Compound  System  Functional  Remark  Result
B on Si's site with added H near the interface of SiO2 on Si(001) (model 2)  0.6 Å into the amorphous SiO2 from interface 1  HISS  one site in one model; a metastable level in HSE06; the same calculation in HSE06 missed its lab check  E_t − E_v (+2/+1), Si 0.08 eV
a Si vacancy near the interface of HfO2/SiO2 on Si(001)  3.0 Å into the Si from interface 1, the upper (001) face of Si against SiO2, at a site bonded to 4 Si  DFT-r2SCAN  one site in one model; a nearby site is lower; a lower state of another sort isn't counted; not converged with the cell's size; the same calculation in HSE06 missed its lab check  E_t − E_v (+1/0), Si 0.05 eV; E_t − E_v (-1/-2), Si 0.68 eV
a Si dangling bond (backed by three Si) with added S near the interface of HfO2 on Si(001)  0.6 Å into the Si from interface 1, the upper (001) face of Si against HfO2  TASK  one site in one model; one charge is only metastable; a lower structure may be missing; the passivant also bonds to other atoms; the defect moves or rebonds away from this site; a nearby site is lower; a lower state of another sort isn't counted; includes a wider rearrangement of the stack; the same calculation in HSE06 missed its lab check  E_t − E_v (+1/0), Si -0.57 eV